Computed values

H4PbNCl3 (space group R3) by TASK => calculated smallest direct gap 4.394 eV